{"formula": "NbO₂", "sg": "R3m", "xc": "r2SCAN+D3(BJ)", "lattice constant a [Å]": 2.959, "lattice constant c [Å]": 14.56, "density [g/cm³]": 5.635, "mean distance to the nearest neighbour [Å]": 2.069, "mean distance from Nb to its 6 nearest neighbours [Å]": 2.069, "measured": "NbO2 (I41/a): density = 5.9 g/cm³ (single crystal, 293 K)"}
{"formula": "In₃Ga₂AsSb₄", "sg": "R3m", "xc": "r2SCAN meta-GGA", "lattice constant a [Å]": 4.456, "lattice constant c [Å]": 54.63, "density [g/cm³]": 5.546, "mean distance to the nearest neighbour [Å]": 2.668}
{"formula": "Mg₂NbPd₃", "sg": "P4/mmm", "xc": "r2SCAN meta-GGA", "lattice constant a [Å]": 2.938, "lattice constant c [Å]": 10.94, "density [g/cm³]": 8.104, "mean distance to the nearest neighbour [Å]": 2.746}
{"formula": "Y₂AuO₂", "sg": "I4/mmm", "xc": "r2SCAN meta-GGA", "lattice constant a [Å]": 3.867, "lattice constant c [Å]": 11.89, "density [g/cm³]": 7.596, "mean distance to the nearest neighbour [Å]": 2.442}
{"formula": "GeSe", "sg": "R-3m", "xc": "r2SCAN+rVV10", "lattice constant a [Å]": 3.757, "lattice constant c [Å]": 23.29, "density [g/cm³]": 5.305, "mean distance to the nearest neighbour [Å]": 2.547, "measured": "GeSe (orthorhombic, Pnma): density = 5.52 g/cm³"}
{"formula": "CuZn₂Al", "sg": "Pmmn", "xc": "r2SCAN meta-GGA", "lattice constant a [Å]": 4.150, "lattice constant b [Å]": 5.211, "lattice constant c [Å]": 5.075, "density [g/cm³]": 6.696, "mean distance to the nearest neighbour [Å]": 2.578}
{"formula": "Sc₄As₃S", "sg": "Cmmm", "case": "under biaxial strain of -2% in the (001) plane", "xc": "r2SCAN meta-GGA", "lattice constant a [Å]": 7.506, "lattice constant b [Å]": 10.60, "lattice constant c [Å]": 3.874, "density [g/cm³]": 4.703, "mean distance to the nearest neighbour [Å]": 2.648, "shortest distance from Sc to its first shell of neighbours [Å]": 2.639}
{"formula": "AuNiSb2", "sg": "P-3m1", "xc": "r2SCAN meta-GGA", "lattice constant a [Å]": 4.169, "lattice constant c [Å]": 5.411, "density [g/cm³]": 10.18, "mean distance to the nearest neighbour [Å]": 2.662}
{"formula": "YHfP₂", "sg": "R3̄m", "xc": "r2SCAN meta-GGA", "lattice constant a [Å]": 3.827, "lattice constant c [Å]": 18.97, "density [g/cm³]": 6.820, "mean distance to the nearest neighbour [Å]": 2.683}
{"formula": "AgAl5", "sg": "Pmmm", "xc": "r2SCAN meta-GGA", "lattice constant a [Å]": 2.839, "lattice constant b [Å]": 3.990, "lattice constant c [Å]": 8.565, "density [g/cm³]": 4.155, "mean distance to the nearest neighbour [Å]": 2.827}
{"formula": "Mg₅S₄Te", "sg": "I4̄m2", "xc": "HSE06 hybrid DFT", "lattice constant a [Å]": 4.137, "lattice constant c [Å]": 28.77, "density [g/cm³]": 2.546, "mean distance to the nearest neighbour [Å]": 2.497, "shortest distance from Te to its first shell of neighbours [Å]": 2.731, "longest distance from Te to its first shell of neighbours [Å]": 2.731}
{"formula": "ScInS₂", "sg": "R3m", "xc": "DFT (PBEsol)", "lattice constant a [Å]": 3.666, "lattice constant c [Å]": 22.23, "density [g/cm³]": 4.311, "mean distance to the nearest neighbour [Å]": 2.692}
{"formula": "Si₂Sb₂TeSe₅", "sg": "P1", "xc": "r2SCAN+D3(BJ)", "lattice constant a [Å]": 6.759, "lattice constant b [Å]": 6.788, "lattice constant c [Å]": 7.906, "density [g/cm³]": 4.976, "mean distance to the nearest neighbour [Å]": 2.430, "shortest distance from Sb to its first shell of neighbours [Å]": 2.878}
{"formula": "MgLi₂SnTe₄", "sg": "I4̄", "case": "at 2 GPa", "xc": "HSE06 hybrid DFT", "lattice constant a [Å]": 6.314, "lattice constant c [Å]": 12.32, "density [g/cm³]": 4.511, "mean distance to the nearest neighbour [Å]": 2.684, "shortest distance from Li to its first shell of neighbours [Å]": 2.656, "longest distance from Li to its first shell of neighbours [Å]": 2.712}
{"formula": "Cd2Mg3S2Te3", "sg": "R3m", "xc": "HSE06 hybrid DFT", "lattice constant a [Å]": 4.381, "lattice constant c [Å]": 54.18, "density [g/cm³]": 4.120, "mean distance to the nearest neighbour [Å]": 2.654, "shortest distance from Te to its first shell of neighbours [Å]": 2.742, "longest distance from Te to its first shell of neighbours [Å]": 2.795}
{"formula": "2H-MoTe2", "sg": "P63/mmc", "xc": "r2SCAN+rVV10", "lattice constant a [Å]": 3.542, "lattice constant c [Å]": 14.18, "density [g/cm³]": 7.569, "mean distance to the nearest neighbour [Å]": 2.721, "shortest distance from Mo to its first shell of neighbours [Å]": 2.721, "longest distance from Mo to its first shell of neighbours [Å]": 2.721, "measured": "a = 3.517 Å (trigonal prismatic coordination), density = 7780 kg/m³"}